First-principles data

## SrCoO2 in I-42d
r²SCAN+U results
magnetic moment: 0.0 μB per atom